Calculated properties

[DFT-r2SCAN] Ba5Ir2O12 (R-3m, #166): crystal density = 6.91 g/cm^3, E_compound − E_competing phases = 58 meV/atom, E_coh per atom = 5.09 eV atom⁻¹
[DFT-r2SCAN] Y3Ir2In3 (P-62m, #189): crystal density = 9.03 g/cm^3, E_compound − E_competing phases = 48 meV/atom, E_coh per atom = 4.96 eV atom⁻¹, N(EF) = 0.54 per eV per atom
[r2SCAN+rVV10] Cu3NiTe4 (I-42m, #121): crystal density = 6.56 g/cm^3, E_compound − E_competing phases = 98 meV/atom, E_coh per atom = 3.45 eV atom⁻¹, N(EF) = 0.74 per eV per atom
[r2SCAN+rVV10] LiBSe2 (P-4m2): crystal density = 4.17 g/cm^3, E_compound − E_competing phases = 134 meV/atom, E_coh per atom = 3.87 eV atom⁻¹
[DFT-HSE06] MoO3 (Cmcm): crystal density = 4.20 g/cm^3; vs experiment: MoO3 (orthorhombic, Pnma): density 4.692 g/cm³
[r2SCAN+rVV10] NaSrP (P-62m, #189): crystal density = 3.13 g/cm^3, E_compound − E_competing phases = -85 meV/atom, E_coh per atom = 3.21 eV atom⁻¹
[r2SCAN+D4] YBiThTe2 (R3m): crystal density = 7.06 g/cm^3, E_compound − E_competing phases = 108 meV/atom
[DFT-r2SCAN] HgHf2Zr2N3 (P63/mmc): crystal density = 11.31 g/cm^3, E_compound − E_competing phases = 30 meV/atom, E_coh per atom = 6.38 eV atom⁻¹, N(EF) = 0.42 per eV per atom
[r2SCAN+rVV10] Ti6N7 (P-3m1, #164): crystal density = 5.21 g/cm^3, E_compound − E_competing phases = 124 meV/atom, E_coh per atom = 6.64 eV atom⁻¹, N(EF) = 0.37 per eV per atom
[DFT-r2SCAN] NdTaO4 (P2_1/c, #14): crystal density = 8.13 g/cm^3, E_compound − E_competing phases = 17 meV/atom
[DFT-r2SCAN] KNa2AuO2 (Ibam, #72): crystal density = 5.30 g/cm^3, E_compound − E_competing phases = 55 meV/atom, E_coh per atom = 3.17 eV atom⁻¹
[DFT-r2SCAN] Zr2SnO6 (P42/mnm): crystal density = 5.80 g/cm^3, E_compound − E_competing phases = 66 meV/atom, E_coh per atom = 6.57 eV atom⁻¹
[r2SCAN+rVV10] monoclinic Sr2ZnWO6: crystal density = 6.99 g/cm^3, E_compound − E_competing phases = -19 meV/atom, E_coh per atom = 5.88 eV atom⁻¹
[DFT-r2SCAN] Pd3Au8In (P3m1): crystal density = 16.29 g/cm^3, E_compound − E_competing phases = 51 meV/atom, E_coh per atom = 3.62 eV atom⁻¹, N(EF) = 0.27 per eV per atom
[r2SCAN+rVV10] ThO (Fm-3m, #225): crystal density = 12.67 g/cm^3, E_compound − E_competing phases = 301 meV/atom, E_coh per atom = 7.49 eV atom⁻¹, N(EF) = 0.38 per eV per atom
[DFT-HSE06] Li7CuAl8O16 (R-3m, #166): crystal density = 3.70 g/cm^3, E_compound − E_competing phases = 44 meV/atom
[r2SCAN+rVV10] V14Mo14PoO76 (R3, #146): crystal density = 3.93 g/cm^3, E_compound − E_competing phases = 130 meV/atom, E_coh per atom = 5.70 eV atom⁻¹
[DFT-r2SCAN] Sc2Hf4Re9Al3 (R-3m, #166): crystal density = 13.96 g/cm^3, E_compound − E_competing phases = 9 meV/atom, E_coh per atom = 6.73 eV atom⁻¹, N(EF) = 0.41 per eV per atom
[DFT-r2SCAN] Pd5AgAu3In (C2/m, #12): crystal density = 13.68 g/cm^3, E_compound − E_competing phases = 45 meV/atom, E_coh per atom = 3.84 eV atom⁻¹, N(EF) = 0.37 per eV per atom
[r2SCAN+rVV10] WTe2 (C2/m): crystal density = 9.21 g/cm^3, E_compound − E_competing phases = -70 meV/atom, E_coh per atom = 4.58 eV atom⁻¹, N(EF) = 0.15 per eV per atom; vs experiment: WTe2 (Pmn21): density 9.4 g/cm³
[DFT-r2SCAN] Li2PrGe2 (I4/mmm, #139): crystal density = 4.99 g/cm^3, E_compound − E_competing phases = 8 meV/atom, N(EF) = 0.24 per eV per atom
[DFT-PBEsol] CsLi17Nb18O36 (P-3, #147): crystal density = 5.70 g/cm^3, E_compound − E_competing phases = 21 meV/atom
[DFT-r2SCAN] Ce8ThC9 (I4/mmm, #139): crystal density = 7.61 g/cm^3, E_compound − E_competing phases = 113 meV/atom, E_coh per atom = 6.12 eV atom⁻¹, N(EF) = 0.56 per eV per atom
[r2SCAN+rVV10] Cd2BeTe3 (Cc, #9): crystal density = 5.71 g/cm^3, E_compound − E_competing phases = 20 meV/atom, E_coh per atom = 2.82 eV atom⁻¹